First-principles data

chalcopyrite MgSiSb2 / TPSS (remark: doubtful: it includes the strain energy of another functional's geometry) / E_f 0.0 eV atom⁻¹
Ba2Ga6SiGe in No. 38, (1+1) SL / optB88-vdW / calculated band gap Eg 0.0 eV
TiCrAu10 in No. 47, (1+1) SL / GGA-PBEsol / mean density of states in a window of roughly ±0.4 eV centred on EF 0.606 states/eV per atom / spin polarization near the Fermi level 11.81 % / largest on-site spin moment 3.496 μ_B
InSb2Se, freestanding sheet, bilayer, 0° twist, Sb atop In / HSE06+D3(BJ) (remark: doubtful) / work function Φ 5.4 eV
Pb3SnO in No. 221 / r²SCAN / volume 26 A^3/atom
Cd2MgSe2Te in No. 44 / MS2 / orientationally averaged effective hole mass (harmonic average) 0.319 m_e
InGaSSe2, freestanding sheet, bilayer, one layer rotated by 180°, Se directly above Ga / r2SCAN+D3(BJ) / lattice constant a 3.878 angstrom / avg. NN distance rNN 2.429 angstrom / vertical distance between the top and bottom atoms 15.73 angstrom / interlayer separation d (center to center) 9.472 angstrom
Ca4CdSnPb in No. 166, (2+2) SL / OFR2 / mean density of states in a window of roughly ±0.4 eV centred on EF 0.244 states/eV per atom